Simulation summary

SnSi2O5 (C2/c, monoclinic) was studied in r2SCAN, where its Sn s character of the valence band edge equals 40 %.